First-principles data

When CsKAuP (space group P21/m) is calculated with r2SCAN+rVV10, the m*h,b is 1.7 m_e, the hole eff. mass (a direction) is 2.3 m_e and the effective mass of holes along c* is 21 m_e.
We ran r²SCAN on KSi2N3 (space group Cmc21) and found that its energy above the ground-state hull is 21 meV atom⁻¹, its cohesion energy is 5.21 eV/atom and its ρ is 3.40 g/cm3.